Calculated properties

Formula & Space group & Case & Theory & Remark & Surface energy γ [J/m2] \\
\hline
tetragonal Au$_{2}$Si$_{2}$Th(100) & I4/mmm & 8.6 Å slab & MS0 & doubtful: it includes the strain energy of another functional's geometry & 1.27 \\
monoclinic Ag$_{4}$Cu$_{3}$(110) & C2/m & 10.9 Å slab & DFT-r2SCAN & - & 1.26 \\
fcc HRu(110) & - & 7.0 Å slab & PET-MAD-S 1.6 (machine-learned potential) & - & 2.62 \\
tetragonal Co$_{2}$N$_{2}$Sr(100) & I4/mcm & 12.0 Å slab & MACE-MPA-0 (machine-learned potential) & - & 1.51 \\